| Compound | System | Method | Net spin on the atom (in its Voronoi cell) [electrons] |
|---|---|---|---|
| Si | Mo_Si, charge -1, spin 1/2, about D2d symmetry, nucleus: Mo with 4 Si at 2.41 Å, part of the defect and with the most spin | r2SCAN on HSE06 geometries | 1.043 |